With r²SCAN, we obtain for Sc3Ge2S (space group Immm) a density of states at the Fermi level of 0.42 per eV per atom.

Calculations on Ga₄AuPd₂ (space group C2/m, #12) with r²SCAN yield a density of states at the Fermi level of 0.32 per eV per atom.

With r²SCAN, we obtain for AlIn₄Mg₂Ba (space group R3̄m, #166) a density of states at the Fermi level of 0.39 per eV per atom.

With r²SCAN, we obtain for InV₈Nb₃ (space group P3m1, #156) a density of states at the Fermi level of 1.00 per eV per atom.

Calculations on Fe₅MnSc₂B₂ (space group P4/mbm, #127) with r²SCAN yield a density of states at the Fermi level of 0.42 per eV per atom.

Calculations on CuPdSr₂ (space group P2₁/m, #11) with r²SCAN yield a density of states at the Fermi level of 0.45 per eV per atom.

With r²SCAN, we obtain for AgPdMg₃ (space group Cmcm, #63) a density of states at the Fermi level of 0.31 per eV per atom.

With r²SCAN, we obtain for In₄Ag₄Mg₅ (space group I4/m, #87) a density of states at the Fermi level of 0.32 per eV per atom.

With r²SCAN, we obtain for Ir₂NiCr₂ (space group C2/m, #12) a density of states at the Fermi level of 0.74 per eV per atom.

With r²SCAN, we obtain for Ba2CaAu4Sn3 (space group P-4m2) a density of states at the Fermi level of 0.40 per eV per atom.

Calculations on Bi₂SnPd₉ (space group P4/mmm, #123) with r²SCAN yield a density of states at the Fermi level of 0.56 per eV per atom.

With r²SCAN, we obtain for Co₃YSi₇ (space group R3̄c, #167) a density of states at the Fermi level of 0.17 per eV per atom.

Calculations on Cu₂Pd₇ (space group C2/m, #12) with r²SCAN yield a density of states at the Fermi level of 1.14 per eV per atom.

Calculations on Ni₅La₂B₄ (space group C2/m, #12) with r²SCAN yield a density of states at the Fermi level of 0.42 per eV per atom.

Calculations on Ga₃Hf₅B (space group P6₃/mcm, #193) with r²SCAN yield a density of states at the Fermi level of 0.53 per eV per atom.

Calculations on GaPdRu₂Sc₄ (space group R3̄m, #166) with r²SCAN yield a density of states at the Fermi level of 0.35 per eV per atom.